Calculated properties

[HISS] CdMgTe3Zn (space group Imm2), (010) face, 6.7 Å film: CBM depth below vacuum = 3.27 eV
[PBEsol] SrS (strontium monosulfide), (001)-cut slab, about 15 Å thick, with Pb for the outermost Sr: CBM depth below vacuum = 3.42 eV
[r2SCAN] ULa2O6 (space group P-3m1), (11-20) surface, 5.9 Å film: CBM depth below vacuum = 3.73 eV
[TPSS] Cl4Cs2Mg (space group I4/mmm), (100) face, 10.1 Å film: CBM depth below vacuum = 1.18 eV
[r²SCAN+SOC] Bi2CaZn2 (space group P-3m1), (10-11) face, 3.5 Å film: CBM depth below vacuum = 3.44 eV
[HSE06+D3] SnPt3S2Se6 (space group Pm), sheet, 2 layers (remark: doubtful): CBM depth below vacuum = 4.72 eV
[r2SCAN] O4ScY (space group Cm), (010) face, 7.1 Å film: CBM depth below vacuum = 1.19 eV
[r2SCAN] AgCs2NbS4 (space group Fddd), (010) face, 17.6 Å film: CBM depth below vacuum = 2.96 eV
[PBEsol] CaCd2Cs2S4 (space group C2/m), (010) face, 4.2 Å film: CBM depth below vacuum = 2.55 eV
[HSE06] Hg3Te5Zn2 (space group Imm2), (100) face, 4.5 Å film: CBM depth below vacuum = 3.25 eV
[HSE06+D3(BJ)] GaIn7Se8 (space group Cm), atomically thin sheet, 1 layer (remark: doubtful): CBM depth below vacuum = 4.02 eV
[PBEsol] KNa2P (space group Pmmn), (010) face, 6.4 Å film: CBM depth below vacuum = 2.28 eV
[r²SCAN+D3(BJ)-ATM] TiSn4S5Se5, neutral Se vacancy (site 4 of 5) in a sheet, 30-atom cell: CBM depth below vacuum = 5.54 eV
[HSE06] Zn2HfO4 (space group Pbam), (010) surface, 9.6 Å film: CBM depth below vacuum = 2.39 eV
[HSE12] BaIn2Te4 (space group P4/nbm), (101) surface, 13.6 Å film: CBM depth below vacuum = 3.83 eV
[HSE06] hexagonal uranous-uranic oxide, (10-10) face, 5.9 Å film: CBM depth below vacuum = 4.04 eV
[PBEsol] AlGaN5Sc3 (space group Imm2), (010) face, 6.6 Å film: CBM depth below vacuum = 3.28 eV
[PBEsol] CaMgSb2, (100)-cut slab, about 9 Å thick ({100} on the underlying tetragonal axes): CBM depth below vacuum = 3.67 eV
[optPBE-vdW] CaS3Sn2 (space group I4/mmm), (110) face, 11.4 Å film: CBM depth below vacuum = 3.00 eV
[PBEsol] AgScTe2 (space group P-3m1), (11-20) face, 10.4 Å film: CBM depth below vacuum = 4.41 eV
[HSE06] CSi6Sn (space group Cm), (010) face, 3.6 Å film: CBM depth below vacuum = 4.10 eV
[LDA] Br6Hg2KNa (space group R-3), (11-20) face, 10.7 Å film: CBM depth below vacuum = 4.07 eV
[LDA] GeO (germanous oxide), atomically thin sheet: CBM depth below vacuum = 3.16 eV
[HSE06] GeHfO8Ti2 (space group Immm), (001) face, 9.8 Å film: CBM depth below vacuum = 4.95 eV